Calculated properties

| Compound | Symmetry | System | Functional | Remark | Result |
|---|---|---|---|---|---|
| beta-Ga2O3 | C2/m | Al on Ga's site next to a vacancy of O, on the O site with 3 Ga neighbours at a mean 1.91 Å and the Ga site with 6 O neighbours at a mean 2.00 Å, net spin 1 μB at charge +1 and 0 μB at charge 0, in a metastable form at charge 0 | HSE06 | one charge is never the lowest (negative U); the pair isn't bound at some charges; such barriers missed their lab check, and real ones can be far lower | classical barrier for electron capture at charge state +1 (configuration-coordinate diagram) 0.01 eV; non-radiative electron-capture barrier by Marcus theory, starting from charge state +1 0.00 eV |
| gaseous W(CO)5(NMe3) | - | name: pentacarbonyl(trimethylamine)tungsten | ωB97X-D3(BJ) | - | shortest distance from the central tungsten atom to a ligand carbon atom 1.983 Å; largest W–C separation between centre and ligand 2.054 Å; distance between W and N 2.376 Å; smallest C–W–C bond angle 87 deg; widest angle at tungsten between two W–C bonds 176 deg; smallest C–W–N bond angle 90 deg |
| PH$_{3}$ adsorbed on H-terminated diamond(111) (one H per surface C) | - | undissociated, 1.14 molecules/nm² | r2SCAN+rVV10 | not checked against measurements | E$_{ads}$ (negative for stable adsorption) -0.17 eV |
| reaction Sc(N(CH3)2)* → Sc(CH3NCH2)* + H* on Sc/Si-terminated ScSi(010) (axes c < a < b) | - | - | harmonic transition-state theory on r2SCAN+rVV10//rev-vdW-DF2 | the same calculation in rev-vdW-DF2 missed its lab check on barriers; the barrier may be too low, as DFT didn't follow the whole path | log10 of the forward rate constant in s⁻¹ at 200 °C 7.0; log10 of the forward rate constant in s⁻¹ at 300 °C 8.0; log10 of the forward rate constant in s⁻¹ at 400 °C 8.7; log10 k$_{b}$ (s⁻¹ per site, unit coverages) at 300 °C 2.8 |
| Ag | Fm$\bar{3}$m, cubic | Pd substituting for Ag at the (111) coherent twin boundary, bulk site taken as the zero of energy | RPBE on rescaled r2SCAN geometries (VASP) | not checked against measurements | site energy ΔE in a hexagonal (ABA) stacking environment, 0.0 Å from the central plane of the planar defect 0.011 eV; segregation energy in a cubic-stacked layer 2.4 Å from the fault centre 0.006 eV |
| clean GaN(10$\bar{1}$0) | - | C atom (bonded to 2 H, C and S) of intact adsorbed EtSH, 1.01 nm⁻² coverage | HSE06 ΔSCF on r2SCAN+rVV10 geometries | not checked against measurements; at best metastable, as a reacted form is lower | ΔBE(C 1s) relative to C bonded to 2 H, C and S in gaseous C2H5SH -0.39 eV |
| Ta$_{2}$N | P$\bar{3}$m1, trigonal | unsupported (0001) film with a thickness of 2.94 nm, made, 18-atomic-layer slab, Ta-terminated on both sides, unrelaxed spacing of 1.26 Å to the subsurface N layer | r²SCAN | not checked against measurements | energy per atom relative to the bulk crystal at 0 K 0.177 eV/atom; effective surface energy γ$_{eff}$ at 0 K (excess energy per nominal area) 3.11 J m-2 |
| HfSiO$_{4}$ | I4$_{1}$/amd, tetragonal | H in an interstitial position neighboring substitutional Y on the Hf site (H$_{\mathrm{i}}$–Y$_{\mathrm{Hf}}$), spin-1/2 center with charge +1 and roughly C1 symmetry | DD-PBE0 on HSE06 geometries | - | total net spin on hydrogen atoms 0.00 electrons; total net spin on hafnium atoms -0.02 electrons; total net spin on oxygen atoms 1.03 electrons; total net spin on silicon atoms -0.01 electrons; total net spin on yttrium atoms 0.00 electrons |
| amorphous In-Ga-Zn oxide (In:Ga:Zn = 2:3:1) | - | In atom (bonded to 4 O; to 5 O without the defect; 2.45 Å from the defect) at an O vacancy holding one H (charge +1; as H on metal; the missing O was bonded to 3 In and 1 Ga; nearest metals In at 2.3 Å, In at 2.4 Å, Ga at 2.4 Å, In at 2.5 Å and Ga at 2.8 Å) | r²SCAN | such values missed their lab check, which had only other elements; a learned potential made the glass; the sign means little, as η is near 1 | ¹¹⁵In NMR quadrupolar coupling parameter C_Q -76 MHz; EFG asymmetry parameter η 1 |
| monoclinic HfO$_{2}$ | P2$_{1}$/c, monoclinic | substitutional Sc on the Hf site neighboring substitutional Lu on the Hf site (ScHf–LuHf), most stable configuration of each charge state | DD-r2SCAN | not checked against measurements | defect relaxation volume for q = 0 8.1 Å^3; rate of change of formation energy with (001) in-plane biaxial tensile strain at charge 0 -134 meV/%; ∂E$_{form}$/∂ε for [100] uniaxial loading with free lateral relaxation, tensile strain positive, charge 0 -84 meV/% |
| diffusion of the interstitial C along the coincidence interface of C54 TiSi2(001) with Ru(0001) | - | matched at 1:3 surface cells, rotated by 29.9°, Ru strained by 2% and 1.4%, with a the shortest axis and c the longest | GGA-PBEsol | the same calculation in r2SCAN missed its lab check; an idealized interface | point-defect segregation energy from bulk TiSi$_{2}$ (negative if exothermic) -0.68 eV |
| Si on Ga's site near the interface of Al2O3 on Al0.25Ga0.75N(0001) | - | 3.4 Å into the Al0.25Ga0.75N from interface 1, the Ga face, (0001), of Al0.25Ga0.75N against Al2O3 | TASK | one site in one model; shallow levels aren't counted | stable charge state across the Al$_{0.25}$Ga$_{0.75}$N band gap 1 e |
| the reaction Zr(CH3O)(MeCp)2(CH3)(g) + 3 Al(C2H5)3(g) → ZrAl3(s) + 2 cyclo[C(CH2)CHCHCHCH](g) + 9 C2H4(g) + CO(g) + 13/2 H2(g) + CH4(g) | - | - | rev-vdW-DF2 | this method missed its lab check, putting depositions too far uphill | electronic energy change of the reaction, ΔE 13.24 eV; reaction free energy at 200 °C with each gas at 1 bar 1.73 eV; reaction free energy at 300 °C with each gas at 1 bar -0.28 eV; reaction free energy at 400 °C with each gas at 1 bar -2.27 eV |
| amorphous In-Ga oxide (In:Ga = 1:2) | - | O atom (bonded to 3 Ga; 2.28 Å from the defect) at interstitial H (charge -1; as H on metal; nearest metals In at 1.8 Å, In at 1.9 Å, Ga at 2.6 Å, Ga at 3.0 Å and Ga at 3.1 Å) | HSE06 on r2SCAN geometries | such values missed their lab check; a learned potential made the glass; usually not the lowest form at this charge; includes a lasting rearrangement of the glass | ¹⁷O quadrupolar coupling constant C_Q 6.88 MHz |
| beta-Si$_{3}$N$_{4}$ | - | Si-on-N antisite neighboring substitutional B on the Si site (SiN–BSi), N site in a shell of 3 Si, mean radius 1.73 Å, charge states 0 and -1 with net moments of 0 μB and 1 μB respectively | DD-r2SCAN + one-dimensional multiphonon theory with HSE06 coupling | the same atoms are lower as another defect; one charge is never the lowest (negative U); from an extrapolated curve; such values missed their lab check badly, and real capture can be far faster | direct non-radiative multiphonon capture cross-section for electrons at 300 K, defect initially in charge state 0 3.2e-15 cm² |
| rhombohedral Bi$_{2}$Te$_{3}$ | R$\bar{3}$m, rhombohedral | Ta in an interstitial position (Ta$_{\mathrm{i}}$) | r2SCAN+rVV10 with HSE06 band edges | a lower state may be missing; a charge may not be stable; such peaks were too low in GaN; this method missed its lab check on levels | emission peak energy for radiative electron capture in charge state +4 0.49 eV |
| the reaction SiCl3I* → SiCl2I* + Cl* on Co/Si-terminated CoSi2(110) | - | - | harmonic transition-state theory on rev-vdW-DF2 | this method missed its lab check on barriers; a lower path, on which other bonds change too, may exist | log10 of the forward rate constant in s⁻¹ at 200 °C 5.5; log10 of the forward rate constant in s⁻¹ at 300 °C 6.9; log10 of the forward rate constant in s⁻¹ at 400 °C 7.9; log10 k$_{b}$ (s⁻¹ per site, unit coverages) at 300 °C -4.0; log10 of the fraction of gas-phase collisions with the surface that lead to reaction at 300 °C -4.0 |
| pristine anatase TiO$_{2}$(101) | - | Ti atom (in C9H21O3Ti; bonded to 3 O, and to 2 O of the surface) of the adsorbed product of the step Ti(OiPr)4 → Ti(OiPr)3* + OiPr*, 0.86 nm⁻² coverage | r2SCAN ΔSCF on r2SCAN+rVV10 geometries | its lab check passed, but had no case like this; the product may have lower forms; less sure for a transition metal in a compound | ΔE$_{B}$(Ti 2p3/2) relative to the substrate line -0.07 eV; Ti 2p3/2 core-level shift excluding final-state screening, relative to the same line of the substrate -0.24 eV; screening component of the substrate-referenced titanium 2p3/2 binding-energy shift 0.17 eV |
| zinc blende InP | - | P-on-In antisite neighboring substitutional N on the P site (PIn–NP), charge +1, spin 1/2, about C3v symmetry, nucleus: In with 4 P at 2.55 to 2.56 Å, 4.43 Å from the atom with the most spin, mean of 3 alike | HSE06 | this charge is never the stable one | local spin population from Voronoi analysis -0.001 electrons; local p-channel spin population (PAW-sphere projection) -0.001 electrons |
| amorphous In-Zn-O with In:Zn = 1:5 | - | In atom (with a share of the trapped electrons; neighbours O at 2.05, 2.11 and 2.18 Å; nearest metal Zn at 2.73 Å; 1.8 Å from the defect) at an O vacancy (charge 0; the missing O was bonded to 1 In and 3 Zn; nearest metals Zn at 1.7 Å, In at 1.8 Å, Zn at 2.1 Å, Zn at 2.2 Å and Zn at 3.2 Å) | HSE06 on r2SCAN geometries | such values missed their lab check, which had only other elements; a learned potential made the glass; includes a lasting rearrangement of the glass | ¹¹⁵In NMR quadrupolar coupling parameter C_Q 288 MHz; EFG asymmetry parameter η 0.45 |
| HF on ZrSi$_{2}$(021) (axes c < a < b), Si termination | - | - | RPBE//rev-vdW-DF2 | the same calculation in rev-vdW-DF2 missed its lab check on binding energies | Gibbs adsorption energy within the harmonic approximation at 200 °C and 10 Pa 0.87 eV; Gibbs adsorption energy within the harmonic approximation at 300 °C and 10 Pa 1.09 eV; Gibbs adsorption energy within the harmonic approximation at 400 °C and 10 Pa 1.30 eV |
| reaction IrCl(CO)3* → IrCl(CO)2* + CO* on Si-terminated IrSi(011) (axes b < a < c) precovered with 7.6 Si per nm² | - | A = 1.57 nm² | RPBE//rev-vdW-DF2 | an adsorbed state may be short-lived; it may split as it lands; only an estimate, as no saddle converged | activation energy from the adsorbed reactant 0.35 eV |
| aqueous conversion of [Pb(CH2N5)(OH)(H2O)3] (square pyramidal, singlet, ligand bound by 1 ring N) to [Pb(CH2N5)(OH)(H2O)2] (seesaw, singlet, ligand bound by 1 ring N) | - | balanced by liquid water; ligand, in any protonation state: 5-aminotetrazolate | ωB97M-V/SMD//B3LYP-D4 with 12 explicit outer waters and a learned potential's vibrations | not checked against measurements; unsure by about 10 kJ/mol | standard-state Gibbs free energy change (25 °C) 9.0 kJ/mol |
| Al$_{3}$GaP$_{4}$ | P$\bar{4}$3m, cubic | As in an interstitial position (As$_{\mathrm{i}}$), ordered phase of the alloy | HSE06 | a charge may not be stable; a lower state may be missing; the guest may have taken a host atom's site; a further charge may be stable; this method missed its lab check | maximum stable charge state, q$_{max}$ 4 e |
| hydroxyl-covered wurtzite-type ZnO(0001) bearing 5.6 bridge-bonded OH groups per square nanometer | - | surface Zn atom (bonded to 3 O, and to F of the adsorbate; 1.4 Å below the adsorbate-free surface's top heavy atom) beside reacted ClF3 (split into ClF2 (on O and Zn) and F (on Zn)), 0.92 nm⁻² coverage | r2SCAN ΔSCF on r2SCAN+rVV10 geometries | its lab check passed, but had no case like this; the slab has an unscreened polarization field; other products may be lower | screening component of the substrate-referenced zinc 2p3/2 binding-energy shift 0.27 eV |
| near-interface N vacancy in Al$_{2}$SiO$_{5}$/GaN(0001) | - | depth 0.8 Å in GaN, interface 2 = N-polar (000$\bar{1}$) GaN meeting Al$_{2}$SiO$_{5}$, 3 Ga + 1 Si nearest neighbours | r²SCAN | one site in one model; shallow levels aren't counted; includes a wider rearrangement of the stack | energetically favoured charge state with E$_{F}$ at the top of the GaN valence band 3 e; thermodynamically stable charge state at E$_{F}$ = E$_{CBM}$ in GaN 1 e |
| amorphous indium gallium zinc oxide with an atomic ratio of In:Ga:Zn = 1:3:6 | - | O atom (bonded to 2 Ga and 1 Zn; 2.64 Å from the defect) at an O vacancy holding one H (charge -1; as H on metal; the missing O was bonded to 1 Ga and 3 Zn; nearest metals Zn at 1.7 Å, Ga at 1.8 Å, Zn at 2.1 Å, Zn at 2.1 Å and Ga at 3.4 Å) | r²SCAN | such values missed their lab check; a learned potential made the glass; it may ionize in a larger cell; metals trap two of the electrons, and in HSE06 such forms are almost never as stable as charge +1 | ¹⁷O quadrupolar coupling constant C_Q 4.59 MHz; EFG asymmetry parameter η 0.77 |
| Si$_{0.5}$Ge$_{0.5}$(100) slab with one Si-bound OH and one Ge-bound H per dimer, alternating between the two sides of the row | - | Cl atom (in Cl3Si; bonded to Si; one of 3 alike) of reacted SiHCl3 (split into Cl3HOSi (with OH from the slab, with no bond to the surface) and H (on Si)), 0.82 nm⁻² coverage | HSE06 ΔSCF on r2SCAN+rVV10 geometries | its lab check passed, but had no case like this; one random arrangement of the alloy; other products may be lower | Cl 2p3/2 binding energy (referenced to the vacuum level of the adsorbate-free surface, calibrated to one measured line) 204.95 eV |
| C-doped BAs (F-43m, 6.25% of As sites substituted, 2.3×10²¹ cm⁻³) | - | periodic dopants in charge state q = 0, undoped lattice parameters from r2SCAN, w/o SOC | r²SCAN | not checked against measurements | M$_{rms}$·V$_{cell}$ for dopant scattering of holes (q = 0.93 Å⁻¹, states 0.52 eV from E$_{v}$) 27 eV Å³ |
| alpha-cristobalite SiO$_{2}$ (101) surface carrying 4.9 × 10¹⁴ single silanols/cm² | - | band of the rock of CH3 bonded to Si (mixed with the antisymmetric Si-C stretch of CH3 bonded to Si; the 2nd highest in wavenumber of 3 such; 2 modes per cell) at the reacting site before the step O-SiMe3* + [AlMe2(OiPr)]2 → O-Al2Me3(OiPr)2* + SiMe4 (earlier: SiMe3(NMe2) binds at O-H and loses NMe2 as HNMe2), simulation cell of 1.6 nm² | r2SCAN+rVV10 | not checked against measurements | absolute IR intensity A per cell (E-field perpendicular to the surface) 0.2 km/mol |
| an O vacancy near the interface of SiO2 on Si(001) (model 3) | - | 0.4 Å into the amorphous SiO2 from interface 1, at a site bonded to 2 Si | r²SCAN | one site in one model; one charge is only metastable; the same calculation in HSE06 missed its lab check | E$_{t}$ − E$_{v}$ (+2/0), Si -1.34 eV; E$_{t}$ − E$_{v}$ (+1/0), Si -2.68 eV |
| amorphous In-Zn-O with In:Zn = 1:3 | - | metal atom (of those within 4 Å) whose 1s level changes most at interstitial H (charge +1) | HSE06 on r2SCAN geometries | such values missed their lab check, which had only other elements; a learned potential made the glass; some sites include a lasting rearrangement of the glass | mean absolute ¹¹⁵In NQCC (C_Q) for 6 sites occupied by In 214 MHz; ¹¹⁵In nuclear quadrupole coupling constant C_Q (absolute value, minimum over 6 indium sites) 36 MHz; ¹¹⁵In C_Q magnitude (max. of 6 In sites) 312 MHz; 1σ variation over 6 In sites in the unsigned ¹¹⁵In NMR quadrupolar coupling C_Q 97 MHz; unsigned ¹¹⁵In QCC (C_Q), avg. of the 3 sites with In–O CN of 5 242 MHz; unsigned ¹¹⁵In QCC (C_Q), avg. of the 3 sites with In–O CN of 6 187 MHz |